Simulation summary

Sr2AlSbO5 (Pbcm) | DFT-r2SCAN | E_form -2.67 eV atom⁻¹